Task: estimate the HSE06+D3 result for PtHf11S24 (P-31m, #162).
Answer: net spin moment 0.00 μB per atom

Q: What does r2SCAN meta-GGA give for ScTiRuIr (F-43m, #216)?
A: The net spin moment is 0.00 μB per atom.

Task: estimate the r2SCAN+rVV10 result for Ti(TeO3)2 (P2_1, #4).
Answer: net spin moment 0.00 μB per atom

Task: estimate the r2SCAN meta-GGA result for geikielite (MgTiO3) (R-3).
Answer: net spin moment 0.00 μB per atom